DFT results

Compound & Case & Functional & Remark & Result \\
\hline
interstitial H in amorphous InGaZnO4 & charge +1, as a hydroxyl whose O is bonded to Zn at 1.98 Å, Ga at 2.01 Å, Zn at 2.25 Å, with the next O 1.7 Å from H & r²SCAN & a learned potential made the glass; this method's wavenumbers just missed their lab check & ω(O-H), harmonic stretch 3216 cm^-1; O–H distance 0.989 Å; QB(H) 0.62 e \\
hydroxylated α-cristobalite SiO2(101) (single silanols, 4.9 OH/nm²) & C atom (in C6H19N3OTa; bonded to 3 H and N; one of 6 alike) of the adsorbed product of the step O-Ta(NMe2)4* + H2O → O-Ta(NMe2)3(OH)* + HNMe2 (earlier: Ta(NMe2)5 binds at O-H and loses NMe2 as HNMe2), coverage 0.61 × 10¹⁴ cm⁻² & r²SCAN ΔSCF on r²SCAN+rVV10 geometries & not checked against measurements; the product may have lower forms & core-level C 1s binding-energy shift (relative to C bonded to 3 H and N in gaseous Ta(NMe2)5) 0.62 eV; initial-state part of the C 1s shift (relative to C bonded to 3 H and N in gaseous Ta(NMe2)5) 1.02 eV; final-state (screening) part of the C 1s shift (relative to C bonded to 3 H and N in gaseous Ta(NMe2)5) -0.40 eV \\